Within r2SCAN meta-GGA, Al4CO4 (Cmc21) (-2% uniaxial strain along [010]) is found to have a lowest ω_opt(Γ) (< 0 if imaginary) of 160.8 1/cm, an average electronic part of the relative permittivity of 3.156 and a long-wavelength index of refraction (isotropic average) of 1.777. Measurements on unstrained Al4CO4 (orthorhombic) find a refractive index of 2.01 (at 589 nm, greatest principal value).
Within DFT (PBEsol), CdZn5S4Se2 (P3m1) is found to have a lowest ω_opt(Γ) (< 0 if imaginary) of 29.07 1/cm.
FrKF2 (R-3m) (-3.6% biaxial strain in the (0001) plane, other dimensions held) was studied in r2SCAN meta-GGA, where its lowest ω_opt(Γ) (< 0 if imaginary) equals 74.53 1/cm, its average electronic part of the relative permittivity equals 2.358, its long-wavelength index of refraction (isotropic average) equals 1.536 and its birefringence n_∥ − n_⊥ relative to the optic axis equals -0.039.
Within HSE06 hybrid DFT, La3As2S (P-3m1) is found to have a lowest ω_opt(Γ) (< 0 if imaginary) of 77.62 1/cm.
MnCo2Pd (P4mm) was studied in DFT (PBEsol), where its lowest ω_opt(Γ) (< 0 if imaginary) equals 121.9 1/cm.
Within BLYP, InTe (Fm-3m) (-3% uniaxial strain along [111]) is found to have a lowest ω_opt(Γ) (< 0 if imaginary) of 53.10 1/cm.
Cd4MgSe5 (I-4m2) was studied in DFT (PBEsol), where its lowest ω_opt(Γ) (< 0 if imaginary) equals 34.15 1/cm.
FeCo2Al4 (I4/mmm) was studied in MACE-MPA-0 (machine-learned potential), where its lowest ω_opt(Γ) (< 0 if imaginary) equals 88.41 1/cm.
Within DFT (PBEsol), Zr2InC (R3m) is found to have a lowest ω_opt(Γ) (< 0 if imaginary) of 82.19 1/cm.
Within r2SCAN+D3(BJ), PtSeSO8 (Cm) (+1.6% biaxial strain in the (010) plane, other dimensions held) is found to have a lowest ω_opt(Γ) (< 0 if imaginary) of 66.50 1/cm.
Within r2SCAN meta-GGA, Cu2MnSnSSe3 (Cm) is found to have a lowest ω_opt(Γ) (< 0 if imaginary) of 57.94 1/cm.
Within r2SCAN+D3(BJ), CaGeO3 perovskite (Pnma) (-0.75% biaxial strain in the (100) plane) is found to have a lowest ω_opt(Γ) (< 0 if imaginary) of 153.5 1/cm, an average electronic part of the relative permittivity of 4.019 and a long-wavelength index of refraction (isotropic average) of 2.005.
Within rigid-ion Morse (force field), TiO2 (Pna21) is found to have a lowest ω_opt(Γ) (< 0 if imaginary) of 40.27 1/cm.
Mg2Ga3AlO8 (R3m) (-0.75% biaxial strain in the (0001) plane) was studied in DFT (PBEsol), where its lowest ω_opt(Γ) (< 0 if imaginary) equals 120.2 1/cm, its orientation-averaged phonon thermal conductivity at 300 K equals 17.26 W/(m·K), its κ_L (⊥ c, 300 K) equals 17.32 W/(m·K), its κ_ph ∥ c at 300 K equals 17.13 W/(m·K) and its mean κ_lat of the monoisotopic crystal at T = 300 K equals 17.40 W/(m·K).
Within DFT (PBEsol), CaMg2Ga2 (I4/mmm) is found to have a lowest ω_opt(Γ) (< 0 if imaginary) of 97.29 1/cm.
BeHgZnSe3 (Imm2) was studied in PET-OMat-S (machine-learned potential), where its lowest ω_opt(Γ) (< 0 if imaginary) equals 27.61 1/cm.